With r2SCAN ΔSCF, we obtain for the metal atom (of those within 4 Å) whose 1s level changes most at an O vacancy (charge +2) in non-crystalline In–Ga–Zn oxide with [In]:[Ga]:[Zn] = 1:2:1 (remark: not checked against measurements; a learned potential made the glass; without the cell's charged background, about 0.2 eV higher per unit of positive charge; some sites include a lasting rearrangement of the glass) a site-averaged Ga 2p CLS (7 Ga sites, site BE minus mean Ga BE in the defect-free film) of 0.61 eV, a minimum Ga 2p core-level binding-energy shift over 7 Ga sites (relative to the Ga mean in the defect-free film) of 0.18 eV, a Ga 2p core-level binding energy shift relative to the Ga average in the defect-free film (maximum over 7 sites where the atom is Ga) of 1.11 eV, a site-averaged In 3d CLS (4 In sites, site BE minus mean In BE in the defect-free film) of 0.18 eV, a minimum In 3d core-level binding-energy shift over 4 In sites (relative to the In mean in the defect-free film) of -0.14 eV and an In 3d core-level binding energy shift relative to the In average in the defect-free film (maximum over 4 sites where the atom is In) of 0.79 eV.
With r2SCAN ΔSCF on r2SCAN+rVV10 geometries, we obtain for an O atom (in CO; bonded to C) of reacted CO (inserted into a surface Si-Si bond) on Si(100)-(2×1):H,OH with one of each on every dimer and all OH along the same edge of the row (coverage 0.85 × 10¹⁴ cm⁻²) (remark: not checked against measurements; other products may be lower; less sure, as electrons probably drifted into a level that the hole pulls down) an O 1s binding energy minus that of O bonded to C in gaseous CO of -7.31 eV and a final-state term of ΔBE(O 1s) vs. gas-phase CO (reference O bonded to C) of -4.85 eV.
With rev-vdW-DF2, we obtain for CH$_3$CH(CH$_3$)CH(CH$_3$)CH$_3$ on Ru/Si-terminated RuSi(110) (CsCl prototype) a ΔE$_{ZPE}$,ads of -0.04 eV, a q$_{Bader}$(ads) of 0.00 e, a work function change upon adsorption at one adsorbate per 0.97 nm² of -0.62 eV and a wavenumber of the stiffest harmonic adsorbate mode of 3020 cm-1.
With r2SCAN ΔSCF, we obtain for a Zn atom (neighbours O at 1.93, 1.95 and 2.06 Å; H at 1.71 Å; nearest metal Zn at 2.97 Å; 1.71 Å from the defect) at an O vacancy holding one H (charge -1; as H on metal; the missing O was bonded to 1 In and 3 Zn; nearest metals Zn at 1.8 Å, Zn at 2.1 Å, In at 2.2 Å, Zn at 2.4 Å and Zn at 3.3 Å) in a-InZnO (In:Zn = 1:1) (remark: not checked against measurements; a learned potential made the glass; it may ionize in a larger cell; metals trap two of the electrons, and in HSE06 such forms are almost never as stable as charge +1; without the cell's charged background, about 0.2 eV higher per unit of positive charge) a Zn 2p binding energy relative to the average for zinc in the defect-free film of 0.33 eV.
With r2SCAN+rVV10, we obtain for B1-phase AlN with Mg occupying 8.33% and Si occupying 8.33% of cation sites (σ = 0, single SQS configuration, Al$_{40}$Mg$_4$Si$_4$N$_{48}$) a volume per cation of 16.49 Å³.
With HSE06+D3(BJ)//r2SCAN+rVV10, we obtain for Ti_2 on ML 1T-HfS$_2$ (unreacted adsorbed state) (remark: the same calculation in r2SCAN+rVV10 missed its lab check; the program warned about an electronic state; its magnetic state differs between methods) an energy of the heaped or upright form less the flat-lying form of 2.86 eV.
With ωB97M-V//ωB97X-D3(BJ), we obtain for the gas-phase oxidative addition Pt(CH3)2(cod) + H2O → PtH(CH3)2(cod)(OH) (cod: 1,5-cyclooctadiene) (remark: this method missed its lab check on transition metals' reaction enthalpies; the path may end in a higher isomer of the product) a ΔH$_r$(T = 298 K) of 97.5 kJ mol⁻¹, a Gibbs free energy of the products relative to the reactants at 100 °C and 1 bar of 152.7 kJ mol⁻¹, a Gibbs free energy of the products relative to the reactants at 200 °C and 1 bar of 167.4 kJ mol⁻¹, a Gibbs free energy of the products relative to the reactants at 300 °C and 1 bar of 182.1 kJ mol⁻¹ and a Gibbs free energy of the products relative to the reactants at 400 °C and 1 bar of 196.5 kJ mol⁻¹.
Calculations on the formation of 2 NH$_2$* from N$_2$H$_4$* on Rh(111) with acac preadsorbed at an areal density of 1.9 nm⁻² (1.57 nm² cell, acac: acetylacetonate) with optB88-vdW//rev-vdW-DF2 (remark: not checked against measurements) yield a reaction energy at infinite separation of the adsorbed species of -0.92 eV.
Calculations on Mg$_{\mathrm{Ga}}$ in zinc-blende gallium monoarsenide with DFT-r2SCAN yield a Q$_{Bader}$(Mg), q = -1 of 1.59 e.
With DFT-r2SCAN, we obtain for a nearest-neighbor O$_{\mathrm{i}}$–O$_{\mathrm{i}}$ pair in α-aluminium oxide in R$\bar{3}$c, no. 167 (charge 0, C2 symmetry, local vibrational mode: the 3rd highest of 4 found about its light atoms, mostly of atoms other than the defect's O and O) (remark: its lab check passed, but had no case like this; the structure may be metastable in r2SCAN) a Δω$_{harm}$ (¹⁶O → ¹⁸O at both defect O atoms) of -1.1 cm-1.
With r2SCAN ΔSCF, we obtain for a Ga atom (neighbours O at 1.85, 1.87 and 1.89 Å; H at 1.56 Å; nearest metal In at 2.83 Å; 1.56 Å from the defect) at an O vacancy holding one H (charge -1; as H on metal; the missing O was bonded to 1 Ga and 3 Zn; nearest metals Ga at 1.7 Å, Zn at 2.0 Å, Zn at 2.5 Å, Zn at 2.6 Å and Zn at 3.3 Å) in non-crystalline In–Ga–Zn oxide with [In]:[Ga]:[Zn] = 1:1:4 (remark: not checked against measurements; a learned potential made the glass; it may ionize in a larger cell; metals trap two of the electrons, and in HSE06 such forms are almost never as stable as charge +1; includes a lasting rearrangement of the glass; without the cell's charged background, about 0.2 eV higher per unit of positive charge) a Ga 2p binding energy relative to the average for gallium in the defect-free film of 0.25 eV.
With rev-vdW-DF2, we obtain for ZnMe2 adsorbed on bare Co(0001) (coverage 1.19 per nm², reacted: split into ZnCH3 (on Co) and CH3 (on Co), 1 Zn-C bond opened) (remark: the same calculation in r2SCAN+rVV10 missed its lab check; other products may be lower) a reactive adsorption energy E$_{ads}$ vs. gas-phase adsorbate (more negative = stronger binding) of -1.79 eV.